Simulation summary

DFT-PBEsol gives orthorhombic ruthenium gallium boride (Ru<sub>3</sub>Ga<sub>2</sub>B<sub>2</sub>) (Cmmm) a lowest zone-center optical phonon frequency (negative if imaginary) of 55.50 cm⁻¹.
MACE-MPA-0 (machine-learned potential) gives cubic intermetallic TiMnCoGa (F-43m) a lowest zone-center optical phonon frequency (negative if imaginary) of 210.4 cm⁻¹.
DFT-PBEsol gives tetragonal B<sub>4</sub>P<sub>3</sub>As (I-42m) (-3% uniaxial strain along [001]) a lowest zone-center optical phonon frequency (negative if imaginary) of 250.6 cm⁻¹.
DFT-PBEsol predicts that orthorhombic lanthanum palladium germanide (La<sub>3</sub>Pd<sub>2</sub>Ge<sub>2</sub>) (Immm) has a lowest zone-center optical phonon frequency (negative if imaginary) of 26.99 cm⁻¹.
DFT (LDA) predicts that wurtzite magnesium telluride has a lowest zone-center optical phonon frequency (negative if imaginary) of 38.46 cm⁻¹.
PET-OMat-S (machine-learned potential) gives monoclinic intermetallic Ir<sub>2</sub>Co<sub>8</sub>NiRh (C2) a lowest zone-center optical phonon frequency (negative if imaginary) of 102.4 cm⁻¹.
MACE-MPA-0 (machine-learned potential) predicts that tetragonal intermetallic NbRuCu (I4mm) has a lowest zone-center optical phonon frequency (negative if imaginary) of 120.4 cm⁻¹.
DFT-PBEsol predicts that BaAlGeH (P3m1) (+1.5% uniaxial strain along [0001]) has a lowest zone-center optical phonon frequency (negative if imaginary) of 107.3 cm⁻¹.
MACE-MPA-0 (machine-learned potential) predicts that Mg7S5SeTe (R3m) has a lowest zone-center optical phonon frequency (negative if imaginary) of 47.47 cm⁻¹.
DFT-PBEsol predicts that tetragonal intermetallic Nb<sub>5</sub>IrGa<sub>2</sub> (I4/mmm) has a lowest zone-center optical phonon frequency (negative if imaginary) of 33.60 cm⁻¹.
DFT-PBEsol predicts that orthorhombic InAlPAs (Pmn2<sub>1</sub>) (on the lattice of InGaPAs) has a lowest zone-center optical phonon frequency (negative if imaginary) of 61.02 cm⁻¹.
PET-OMat-S (machine-learned potential) predicts that orthorhombic Hg<sub>6</sub>S<sub>5</sub>Se (C222) has a lowest zone-center optical phonon frequency (negative if imaginary) of 25.05 cm⁻¹.